DFT results

Q: What does r²SCAN give for La2(SeO3)3 (P-1)?
A: The electron density-of-states effective mass is 5.3 m_0, the effective density of states at the conduction band edge at 300 K is 3e+20 per cm³, the energy separation to the next conduction band is 0.12 eV, the hole effective mass m_h* is 7.8 m_0, the density of states effective mass of holes is 9.2 m_0 and the VB effective density of states at 300 K is 7e+20 per cm³.

Task: estimate the r²SCAN result for BaMgAu2Zn2 (P-3m1).
Answer: G-modulus 23.2 GPa, Young's modulus 61.7 GPa, Poisson's ratio 0.33, ρ_calc 8.43 g cm⁻³, bulk modulus under hydrostatic loading 60.3 GPa and elastic anisotropy index Aᵁ 0.73

Q: What does r²SCAN give for Al2MoSc (Immm)?
A: The G-modulus is 73.5 GPa, the Young's modulus is 185 GPa, the Poisson's ratio is 0.26, the ρ_calc is 4.86 g cm⁻³, the bulk modulus under hydrostatic loading is 129 GPa and the elastic anisotropy index Aᵁ is 1.3.

Q: What does r2SCAN+rVV10 give for C11H6AgNO4 (P-1)?
A: The Bader partial charge averaged over Ag sites is 0.67 e, the Bader partial charge averaged over C sites is 0.41 e, the Bader partial charge averaged over O sites is -1.24 e, the Bader partial charge averaged over N sites is -1.29 e and the Bader partial charge averaged over H sites is 0.19 e.